r2SCAN run on amorphous oxide with a metal composition of In:Ga:Zn = 4:2:3, 12 O atoms (those within 4 Å of the defect) at an O vacancy holding one H (charge +1; as H on metal; the missing O was bonded to 2 In and 1 Zn; nearest metals In at 2.0 Å, Zn at 2.1 Å, In at 2.1 Å, Ga at 3.5 Å and In at 3.5 Å) (remark: not checked against measurements; a learned potential made the glass; without the cell's charged background, about 0.2 eV higher per unit of positive charge) finished: average defect-induced change in the initial-state O 1s binding energy of the same atoms = 0.19 eV
r2SCAN+rVV10 run on Mo(110), with half a layer of O in threefold hollows (2×1), aniline adsorbed, 1.12 nm² cell finished: shortest N–Mo distance between the molecule and the surface (N in the molecule, Mo in the surface) = 2.40 angstrom, maximum N-C bond strain in the molecule on adsorption = 3 %, Bader charge of the adsorbate = 0.15 e